DFT results

Task: estimate the GLLB-SC result for SrKCO₃F (space group P6̄m2) (remark: doubtful).
Answer: directional harmonic mean hole mass ⟨1/mh*⟩⁻¹ 2.348 m_e